Within DFT-HSE06, LuYSi2O7 (No. 5) (at 1.5 GPa) is found to have a theoretical min. direct gap of 6.643 eV.